Calculated properties

compound, symmetry, system, method, remark, result
Al2CuSc3, P4/mmm, "(101) slab, film thickness 15.3 Å", vdW-DF3-opt2, doubtful: it includes the strain energy of another functional's geometry, E_surf 1.73 J m⁻²
CoPd2Ni5, Immm, "(001) surface, 15.0 Å film", PBEsol+DMFT, -, maximum PM-phase persistent d-shell moment 1.350 Bohr magnetons; largest unscreened (instantaneous) d-shell local moment 1.788 Bohr magnetons; quasiparticle mass renormalization 2.863
ordered PbS0.6Se0.4, C2/m, "bromine-on-sulfur substitution (BrS) (site 1 of 2), 1 in every 9 substituted", WC, -, calculated E_LUMO − E_HOMO 0.000 eV
MgPb2S5Sn2, R3m, "(11-20) slab, film thickness 8.0 Å", r²SCAN, -, VBM depth below vacuum 4.76 eV
B2 CaPd, -, "(110) slab, film thickness 7.4 Å", r2SCAN-L, doubtful: it includes the strain energy of another functional's geometry, E_surf 0.77 J m⁻²
α-La2O9W2, -, "potassium-on-tungsten substitution (KW) (5-fold site), 1 in every 4 substituted", HSE, -, calculated E_LUMO − E_HOMO 2.180 eV; net spin magnetisation per cell 5 Bohr magnetons; largest local magnetic moment (spin contribution) 1.056 Bohr magnetons
Ti4IrAu, P4/mmm, "(101) surface, 11.6 Å film", vdW-DF-C09, doubtful: it includes the strain energy of another functional's geometry, E_surf 2.70 J m⁻²
O6UV2, P-31m, -, PBEsol+SOC, doubtful, density of electronic states g(E) within roughly 0.4 eV on either side of the Fermi level 0.712 states/eV per atom
Al2Ga4N5P, Cm, "neutral gallium monovacancy (VGa) (site 3 of 4), supercell size: 36 atoms", r²SCAN, doubtful, net spin magnetisation per cell 1.072 Bohr magnetons
Ag4Ge3SnSr2, C222, "palladium-on-silver substitution (PdAg) (site 1 of 3), 1 in every 12 substituted", r2SCAN+rVV10+SOC, doubtful: it includes the strain energy of another functional's geometry, substitution energy E_sub -0.86 eV
Nb5Co4Ru2Pt, Imm2, -, DFT-LDA, doubtful: it includes the strain energy of another functional's geometry, energy relative to the composition-weighted average of Nb5Ru6Pt and Nb5Co6Pt in their Immm forms -7.942 meV atom⁻¹
Br3Sc, R-3, "nanosheet, 3 layers thick", HSE12, -, VBM depth below vacuum 8.26 eV
Cu2In2Pd2TiZr, P-4m2, "cadmium-on-indium substitution (CdIn) (14-fold site), 1 in every 8 substituted", r²SCAN, -, a-axis lattice constant 4.516 Å; unit-cell parameter c 6.433 Å; average distance from the impurity site to the 14 nearest atoms 2.979 Å; relative change in volume per atom -0.143 %
KNa2P, Pmmn, "(100) slab, film thickness 19.6 Å", HSE12, -, conduction band minimum below the vacuum level 2.72 eV
AlCoFeNi, F-43m, "neutral cobalt monovacancy (VCo), supercell size: 32 atoms", GGA-PBEsol, -, density of electronic states g(E) within roughly 0.4 eV on either side of the Fermi level 0.953 states/eV per atom; spin polarisation near the Fermi level -58.36 %; largest local magnetic moment (spin contribution) 2.763 Bohr magnetons
BiLuO3, R3c, -, r2SCAN+D4, -, V/N 15.0 Å³ per atom